DFT results

LAK on r²SCAN geometries predicts that an O atom (bonded to 1 In and 2 Ga; 3.05 Å from the defect) at interstitial H (charge -1; as a hydroxyl; nearest metals Zn at 2.5 Å, In at 2.8 Å, Ga at 2.9 Å, In at 2.9 Å and Ga at 3.5 Å) in a-InGaZnO4 at a low density of 4.75 g/cm³ (remark: such values missed their lab check; a learned potential made the glass; it may ionize in a larger cell; metals trap two of the electrons, and in HSE06 such forms are almost never as stable as charge +1; includes a lasting rearrangement of the glass) has a C_Q (e²qQ/h) of ¹⁷O of 5.08 MHz.